Computed values

Calculations on BaGeO6Os (space group P-31m) with DFT-r2SCAN yield a volume per atom of 14.9 Å³/atom.

Calculations on CoCu5Ru6 (space group Immm) with DFT-PBEsol yield a DOS near EF (about ±0.4 eV) of 1.254 states/eV per atom.